Simulation summary

Formula & Case & Theory & Remark & Initial-state chemical shift of the O 1s binding energy from its mean in the defect-free film [eV] & Initial-state ΔBE(O 1s) vs. the same atom without the defect [eV] \\
\hline
non-crystalline InGaZnO4 & O atom (bonded to 2 Ga and 1 Zn; 3.74 Å from the defect) at an O vacancy holding one H (charge +1; as H on metal; the missing O was bonded to 2 Ga and 1 Zn; nearest metals Ga at 1.8 Å, Zn at 1.8 Å, Ga at 2.9 Å, Zn at 3.8 Å and Ga at 3.9 Å) & DFT-r2SCAN & not checked against measurements; a learned potential made the glass; without the cell's charged background, about 0.2 eV higher per unit of positive charge; with the core hole its sign may differ & 0.54 & -0.15 \\